{"formula": "Mo2Ti2S7Te", "sg": "P3m1", "case": "Bi replacing Ti (Bi_Ti) (3-fold site), on 1 of 8 sublattice sites", "xc": "DFT (LDA)", "remark": "doubtful: it includes the strain energy of another functional's geometry", "substitutional energy [eV]": 4.31}
{"formula": "layered hexagonal MoMgN2", "case": "La replacing Mo (La_Mo), on 1 of 8 sublattice sites", "xc": "DFT-PBEsol", "substitutional energy [eV]": 5.72}
{"formula": "InSc3N4", "sg": "Pmmn", "case": "Mn replacing Sc (Mn_Sc) (site 2 of 3), on 1 of 12 sublattice sites", "xc": "DFT-r2SCAN", "substitutional energy [eV]": 3.84}
{"formula": "Cu3Pt", "sg": "I4/mmm", "case": "Pd replacing Cu (Pd_Cu) (site 2 of 2), on 1 of 24 sublattice sites", "xc": "r²SCAN+SOC", "remark": "doubtful: it includes the strain energy of another functional's geometry", "substitutional energy [eV]": 0.15}
{"formula": "perovskite GaYO3", "case": "Cd replacing Y (Cd_Y), on 1 of 8 sublattice sites", "xc": "PET-OMat-S (machine-learned potential)", "substitutional energy [eV]": 7.03}
{"formula": "Zn3Mg2SSe4", "sg": "R3m", "case": "Cd replacing Mg (Cd_Mg) (site 2 of 2), on 1 of 8 sublattice sites", "xc": "r²SCAN+rVV10", "substitutional energy [eV]": 1.51}
{"formula": "LiNbO3-type TiMgO3", "case": "vanadium replacing Ti, on 1 of 8 sublattice sites", "xc": "DFT-HSE06", "remark": "doubtful: it includes the strain energy of another functional's geometry", "substitutional energy [eV]": 2.13}
{"formula": "famatinite-type Cu3AsSe4", "case": "P replacing Cu (P_Cu) (site 2 of 2), on 1 of 12 sublattice sites", "xc": "DFT-r2SCAN", "substitutional energy [eV]": 1.95}
{"formula": "FeAl5", "sg": "I4/mcm", "case": "Hg substituting for Al (2-fold site), 1 in 40", "xc": "DFT-PBEsol", "substitutional energy [eV]": 0.85}
{"formula": "IrLaSr", "sg": "P21/m", "case": "Au replacing Ir (Au_Ir), on 1 of 8 sublattice sites", "xc": "MACE-MPA-0 (machine-learned potential)", "substitutional energy [eV]": -0.34}
{"formula": "Ni9PdCo3Fe3", "sg": "Pm", "case": "Au replacing Co (Au_Co) (next to 1 Co, 2 Fe, 7 Ni and 2 Pd), on 1 of 6 sublattice sites", "xc": "SevenNet-l3i5 (machine-learned potential)", "substitutional energy [eV]": 0.35}
{"formula": "stannite-type InZn2CuS4", "case": "Ga replacing Zn (Ga_Zn), on 1 of 8 sublattice sites", "xc": "DFT-HSE06", "remark": "doubtful: it includes the strain energy of another functional's geometry", "substitutional energy [eV]": 1.80}
{"formula": "Bi3SbSe3Te3", "sg": "Cm", "case": "As replacing Bi (As_Bi) (site 1 of 3), on 1 of 12 sublattice sites", "xc": "MS1", "remark": "doubtful: it includes the strain energy of another functional's geometry", "substitutional energy [eV]": 0.60}
{"formula": "Al5AuPtLa", "sg": "Imm2", "case": "Sr replacing La (Sr_La), on 1 of 4 sublattice sites", "xc": "DFT-r2SCAN", "substitutional energy [eV]": 0.61}
{"formula": "Al3Ru2", "sg": "I4/mmm", "case": "Ag replacing Al (Ag_Al) (next to 6 Al and 8 Ru), on 1 of 15 sublattice sites", "xc": "WC", "remark": "doubtful: it includes the strain energy of another functional's geometry", "substitutional energy [eV]": 2.73}
{"formula": "A15 AuNb3", "case": "Ge replacing Au (Ge_Au), on 1 of 8 sublattice sites", "xc": "PET-OMat-S (machine-learned potential)", "substitutional energy [eV]": -0.74}
{"formula": "Ag4Mg7Ca3", "sg": "C2/m", "case": "In replacing Mg (In_Mg) (site 2 of 4), on 1 of 21 sublattice sites", "xc": "DFT-PBEsol", "substitutional energy [eV]": -0.39}
{"formula": "monoclinic CaGe2O5", "case": "Ga replacing Ge (Ga_Ge) (6-fold site), on 1 of 8 sublattice sites", "xc": "DFT-r2SCAN", "substitutional energy [eV]": 1.42}
{"formula": "TiZrHf2N4", "sg": "P4/mmm", "case": "O replacing N (O_N) (next to 4 Hf and 2 Zr), on 1 of 16 sublattice sites", "xc": "r²SCAN+rVV10", "substitutional energy [eV]": -1.01}
{"formula": "Zn2SnGeAs4", "sg": "I-4", "case": "Pb substituting for Sn, 1 in 5", "xc": "rev-vdW-DF2", "remark": "doubtful: it includes the strain energy of another functional's geometry", "substitutional energy [eV]": 0.57}
{"formula": "NiSi2", "sg": "Fm-3m", "case": "W replacing Ni (W_Ni), on 1 of 16 sublattice sites", "xc": "DFT-r2SCAN", "substitutional energy [eV]": 1.95}
{"formula": "MnCo2Sn", "sg": "Fm-3m", "case": "Mg substituting for Sn, 1 in 8", "xc": "MACE-MPA-0 (machine-learned potential)", "substitutional energy [eV]": 0.69}
{"formula": "SnNi4Sr2As3", "sg": "P-4m2", "case": "Pb replacing Sn (Pb_Sn), on 1 of 4 sublattice sites", "xc": "DFT-HSE06", "substitutional energy [eV]": 0.69}
{"formula": "Cu2CaO3", "sg": "Pmmn", "case": "Li replacing Ca (Li_Ca), on 1 of 8 sublattice sites", "xc": "PET-OMat-S (machine-learned potential)", "substitutional energy [eV]": 2.78}